compound	case	method	remark	result
α-cristobalite SiO2(101) with 4.9 single silanols per nm²	reaction O-SiMe3* + NH3 → O-H* + SiMe3(NH2) (inhibitor's displacement; following O-H* + SiMe3(NMe2) → O-SiMe3* + HNMe2; the grafted Si is bonded to one O of the surface), 1.63 nm² cell	HSE06-D3(BJ)//r2SCAN+rVV10	not checked against measurements; a higher saddle may lie on the way	activation barrier from the adsorbed state 1.82 eV; energy of the transition state above the separated reactants 1.12 eV; reverse activation energy from the adsorbed products 0.90 eV; ΔE‡_overall, largest rise from any state to a subsequent one, desorption step included 1.82 eV
Si(100)-(2×1), with one H on each dimer atom	etch step (*Si)2(*SiH)SiH + HF(g) + HF(g) → (*Si)2(*SiH)SiF + HF(g) + H2(g) (HF replacing H, with a second HF as the proton's relay), 1.18 nm² cell	r2SCAN+rVV10	this method missed its lab check on barriers	intrinsic activation energy (relative to the adsorbed reactant) 1.17 eV; ΔE_TS (relative to the separated reactants) 0.59 eV; reverse activation energy from the adsorbed products 2.04 eV